DFT results

Cu2GaAlTe4 (copper gallium aluminum telluride) [#121], holes by HSE06 with spin–orbit coupling -> peak relaxation-time-normalized power factor at 300 K 5.2 ×10¹⁰ W/(m K² s), peak relaxation-time-normalized power factor at 600 K 18 ×10¹⁰ W/(m K² s), peak relaxation-time-normalized power factor at 900 K 39 ×10¹⁰ W/(m K² s)
Ag2Ga2Te3Se [#5], holes by r2SCAN with spin–orbit coupling (remark: The undoped crystal's own electrons and holes change the coefficient by 10 μV/K or more up to 10¹⁸ per cm³ at 900 K, and the second set's often at heavier doping and lower temperature too. Those values hang on the gap, and on giving electrons and holes the same relaxation time. r2SCAN usually makes a gap too narrow. HSE06 gives these bands a gap of 1.11 eV) -> highest power factor normalised by the relaxation time at 300 K with a Seebeck coefficient of magnitude no less than 100 microvolts per K 4.6 ×10¹⁰ W/(m K² s)
hexagonal antiperovskite Ba3SbN, holes by HSE06 with spin–orbit coupling -> highest power factor normalised by the relaxation time at 300 K with a Seebeck coefficient of magnitude no less than 100 microvolts per K 3.0 ×10¹⁰ W/(m K² s), highest power factor normalised by the relaxation time at 600 K with a Seebeck coefficient of magnitude no less than 100 microvolts per K 9.5 ×10¹⁰ W/(m K² s), highest power factor normalised by the relaxation time at 900 K with a Seebeck coefficient of magnitude no less than 100 microvolts per K 22 ×10¹⁰ W/(m K² s)
KMg(NH)(NH2) [#62], free carriers (electrons) by HSE06 with spin–orbit coupling -> peak relaxation-time-normalized power factor at 300 K 2.7 ×10¹⁰ W/(m K² s), peak relaxation-time-normalized power factor at 600 K 7.4 ×10¹⁰ W/(m K² s), peak relaxation-time-normalized power factor at 900 K 13 ×10¹⁰ W/(m K² s)
SrTiO3 [Imma], electrons by HSE06 with spin–orbit coupling -> peak relaxation-time-normalized power factor at 300 K 24 ×10¹⁰ W/(m K² s), peak relaxation-time-normalized power factor at 600 K 67 ×10¹⁰ W/(m K² s), peak relaxation-time-normalized power factor at 900 K 110 ×10¹⁰ W/(m K² s)
MnAlSi (manganese aluminum silicide) [#107], free carriers (electrons) by HSE06 with spin–orbit coupling -> highest power factor normalised by the relaxation time at 300 K with a Seebeck coefficient of magnitude no less than 100 microvolts per K 25 ×10¹⁰ W/(m K² s)
WO(P2O7) [#62], free carriers (electrons) by r2SCAN with spin–orbit coupling -> peak relaxation-time-normalized power factor at 300 K 31 ×10¹⁰ W/(m K² s), peak relaxation-time-normalized power factor at 600 K 44 ×10¹⁰ W/(m K² s), peak relaxation-time-normalized power factor at 900 K 50 ×10¹⁰ W/(m K² s)
C2H9NO6P2 [#2], free carriers (electrons) by r2SCAN with spin–orbit coupling -> peak relaxation-time-normalized power factor at 300 K 3.7 ×10¹⁰ W/(m K² s), peak relaxation-time-normalized power factor at 600 K 9.6 ×10¹⁰ W/(m K² s), peak relaxation-time-normalized power factor at 900 K 15 ×10¹⁰ W/(m K² s)